First-principles data

compound & symmetry & case & method & result \\
\hline
Fe-Cu-Ni compound Fe$_2$CuNi & P4/mmm, tetragonal & (110) slab, 3.6 Å thick & GGA-PBE & density of states within about 0.2 eV of the Fermi energy 0.945 states/eV per atom; degree of spin polarisation around E$_F$ -69.85 %; maximum spin magnetic moment on a single atom 2.826 Bohr magnetons \\
barium silicide BaSi & Cmcm, orthorhombic & (001) slab, 22.5 Å thick & PET-OMat-S (machine-learned potential) & specific surface energy 0.46 J/m2 \\